CdSnBiSb [I2_12_12_1, #24]; PET-MAD-S 1.6 (machine-learned potential); shear modulus (VRH average) 16.88 GPa; VRH-averaged elastic modulus E 44.29 GPa; highest phonon frequency at q = 0 for the cell used in the calculation 174.2 1/cm; CdSnBi2–CdSnSb2 mixing energy (I-42d endmembers as reference) 2.349 meV atom⁻¹; ν (Hill average) 0.311; longitudinal wave velocity of the polycrystalline aggregate 3.105 km/s
DyY2PdIn5 [Amm2, #38]; MACE-MPA-0 (machine-learned potential); shear modulus (VRH average) 32.60 GPa; VRH-averaged elastic modulus E 82.92 GPa; highest phonon frequency at q = 0 for the cell used in the calculation 147.6 1/cm; Y3PdIn5–Dy3PdIn5 mixing energy (P-62m endmembers as reference) 0.159 meV atom⁻¹; ν (Hill average) 0.272; longitudinal wave velocity of the polycrystalline aggregate 3.685 km/s
Hf4Zr2S3 [P-1, #2]; PET-MAD-S 1.6 (machine-learned potential); shear modulus (VRH average) 70.96 GPa; VRH-averaged elastic modulus E 179.4 GPa; highest phonon frequency at q = 0 for the cell used in the calculation 374.6 1/cm; Zr2S–Hf2S mixing energy (P-3m1 endmembers as reference) 5.745 meV atom⁻¹; ν (Hill average) 0.264; longitudinal wave velocity of the polycrystalline aggregate 4.876 km/s
Sb2Se2S [C2/m, #12]; r2SCAN+D3(BJ); shear modulus (VRH average) 22.95 GPa; VRH-averaged elastic modulus E 56.92 GPa; ν (Hill average) 0.240
Cs2LiAlCl6 [P-3m1]; PET-OMat-S+D3(BJ) (machine-learned potential); shear modulus (VRH average) 8.89 GPa; VRH-averaged elastic modulus E 22.61 GPa; elastic stiffness coefficient c11 31.67 GPa; elastic stiffness coefficient c12 10.89 GPa; elastic stiffness coefficient c13 4.14 GPa; elastic stiffness coefficient c33 47.25 GPa
Sc2CuGa2 [C2/m, #12]; PET-OMat-S (machine-learned potential); shear modulus (VRH average) 39.77 GPa; VRH-averaged elastic modulus E 103.1 GPa; ν (Hill average) 0.296; longitudinal wave velocity of the polycrystalline aggregate 5.070 km/s; transverse acoustic velocity vT in polycrystalline form 2.727 km/s; ΘD (elastic) 344.7 K
Rh3Ni2CuAl6 [C2/m, #12]; MACE-MPA-0 (machine-learned potential); shear modulus (VRH average) 72.76 GPa; VRH-averaged elastic modulus E 192.4 GPa; ν (Hill average) 0.322; longitudinal wave velocity of the polycrystalline aggregate 6.326 km/s; transverse acoustic velocity vT in polycrystalline form 3.242 km/s; ΘD (elastic) 459.5 K
InSbSSe2 [P3m1, #156]; PET-OMat-S+D3(BJ) (machine-learned potential); shear modulus (VRH average) 15.16 GPa; VRH-averaged elastic modulus E 40.27 GPa; elastic stiffness coefficient c11 78.38 GPa; elastic stiffness coefficient c12 36.03 GPa; elastic stiffness coefficient c13 21.65 GPa; elastic stiffness coefficient c33 50.22 GPa
Nb8W [I4/mmm, #139]; PET-OMAD-S (machine-learned potential); shear modulus (VRH average) 29.29 GPa; VRH-averaged elastic modulus E 82.79 GPa; elastic stiffness coefficient c11 215.2 GPa; elastic stiffness coefficient c12 130.3 GPa; elastic stiffness coefficient c13 130.7 GPa; elastic stiffness coefficient c33 218.2 GPa
CsHgInCl6 [P312, #149]; PET-OMat-S (machine-learned potential); shear modulus (VRH average) 4.10 GPa; VRH-averaged elastic modulus E 11.18 GPa; elastic stiffness coefficient c11 25.70 GPa; elastic stiffness coefficient c12 16.00 GPa; elastic stiffness coefficient c13 8.86 GPa; elastic stiffness coefficient c33 13.53 GPa
InAl2PSb2 [P3m1, #156]; PET-MAD-S 1.6 (machine-learned potential); shear modulus (VRH average) 27.11 GPa; VRH-averaged elastic modulus E 69.89 GPa; elastic stiffness coefficient c11 90.69 GPa; elastic stiffness coefficient c12 36.12 GPa; elastic stiffness coefficient c13 32.75 GPa; elastic stiffness coefficient c33 113.7 GPa
Ca3PCl3 [Pm-3m]; PBEsol; shear modulus (VRH average) 28.81 GPa; VRH-averaged elastic modulus E 70.86 GPa; elastic stiffness coefficient c11 103.9 GPa; elastic stiffness coefficient c12 13.55 GPa; elastic stiffness coefficient c44 21.14 GPa; ν (Hill average) 0.230
Ag4Si [P-42_1c, #114]; PET-OMat-S (machine-learned potential); shear modulus (VRH average) 30.32 GPa; VRH-averaged elastic modulus E 79.55 GPa; elastic stiffness coefficient c11 93.61 GPa; elastic stiffness coefficient c12 52.08 GPa; elastic stiffness coefficient c13 58.57 GPa; elastic stiffness coefficient c33 113.2 GPa
Cd2Hg3S2Te3 [R3m, #160]; Stillinger-Weber (force field); shear modulus (VRH average) 19.15 GPa; VRH-averaged elastic modulus E 50.71 GPa; elastic stiffness coefficient c11 73.56 GPa; elastic stiffness coefficient c12 34.61 GPa; elastic stiffness coefficient c13 33.37 GPa; elastic stiffness coefficient c33 83.07 GPa
Cd6Te5Se [I222, #23]; MACE-MPA-0 (machine-learned potential); shear modulus (VRH average) 16.54 GPa; VRH-averaged elastic modulus E 43.89 GPa; highest phonon frequency at q = 0 for the cell used in the calculation 154.9 1/cm; CdTe–CdSe mixing energy (P3121 endmembers as reference) 8.835 meV atom⁻¹; ν (Hill average) 0.327; longitudinal wave velocity of the polycrystalline aggregate 3.231 km/s
Ni6GaAl5 [Cmmm, #65]; MACE-MPA-0 (machine-learned potential); shear modulus (VRH average) 63.37 GPa; VRH-averaged elastic modulus E 169.0 GPa; ν (Hill average) 0.333; longitudinal wave velocity of the polycrystalline aggregate 6.300 km/s; transverse acoustic velocity vT in polycrystalline form 3.150 km/s; ΘD (elastic) 458.7 K
Rb4O8ICl3 [Imm2, #44]; MACE-MPA-0 (machine-learned potential); shear modulus (VRH average) 8.66 GPa; VRH-averaged elastic modulus E 22.20 GPa; highest phonon frequency at q = 0 for the cell used in the calculation 791.0 1/cm; RbO2Cl–RbO2I mixing energy (Cmcm endmembers as reference) 17.04 meV atom⁻¹; ν (Hill average) 0.282; longitudinal wave velocity of the polycrystalline aggregate 2.955 km/s
BaMgAu2Cd [C2, #5]; SevenNet-l3i5 (machine-learned potential); shear modulus (VRH average) 12.47 GPa; VRH-averaged elastic modulus E 34.18 GPa; highest phonon frequency at q = 0 for the cell used in the calculation 223.6 1/cm; ν (Hill average) 0.370; longitudinal wave velocity of the polycrystalline aggregate 2.688 km/s; transverse acoustic velocity vT in polycrystalline form 1.221 km/s
Ag2InBSe4 [I-4, #82]; PET-OMat-S (machine-learned potential); shear modulus (VRH average) 17.42 GPa; VRH-averaged elastic modulus E 47.15 GPa; elastic stiffness coefficient c11 73.41 GPa; elastic stiffness coefficient c12 44.34 GPa; elastic stiffness coefficient c13 45.46 GPa; elastic stiffness coefficient c33 66.59 GPa
RbHg2InTe4 [I222, #23]; PET-MAD-S 1.6 (machine-learned potential); shear modulus (VRH average) 7.93 GPa; VRH-averaged elastic modulus E 19.91 GPa; ν (Hill average) 0.256; longitudinal wave velocity of the polycrystalline aggregate 2.039 km/s; transverse acoustic velocity vT in polycrystalline form 1.168 km/s; ΘD (elastic) 113.2 K
Sc2AsS [R-3m, #166]; SevenNet-0 (machine-learned potential); shear modulus (VRH average) 31.83 GPa; VRH-averaged elastic modulus E 83.89 GPa; elastic stiffness coefficient c11 112.2 GPa; elastic stiffness coefficient c12 50.85 GPa; elastic stiffness coefficient c13 61.63 GPa; elastic stiffness coefficient c33 121.1 GPa
KMgSbBr2Cl4 [C2, #5]; r2SCAN; shear modulus (VRH average) 6.14 GPa; VRH-averaged elastic modulus E 16.39 GPa; KMgSbCl6–KMgSbBr6 mixing energy (P312 endmembers as reference) -1.404 meV atom⁻¹; ν (Hill average) 0.335; longitudinal wave velocity of the polycrystalline aggregate 2.934 km/s; transverse acoustic velocity vT in polycrystalline form 1.460 km/s
TlAgMnSnBr6 [R3, #146]; PET-OMat-S (machine-learned potential); shear modulus (VRH average) 5.83 GPa; VRH-averaged elastic modulus E 16.16 GPa; highest phonon frequency at q = 0 for the cell used in the calculation 149.4 1/cm; Tl2MnSnBr6–Ag2MnSnBr6 mixing energy (R-3 endmembers as reference) 18.78 meV atom⁻¹; ν (Hill average) 0.387; longitudinal wave velocity of the polycrystalline aggregate 2.514 km/s
Cs4Na4Tl4BiSb3 [R3m, #160]; PET-MAD-S 1.6 (machine-learned potential); shear modulus (VRH average) 7.17 GPa; VRH-averaged elastic modulus E 18.39 GPa; elastic stiffness coefficient c11 28.32 GPa; elastic stiffness coefficient c12 16.90 GPa; elastic stiffness coefficient c13 5.52 GPa; elastic stiffness coefficient c33 20.54 GPa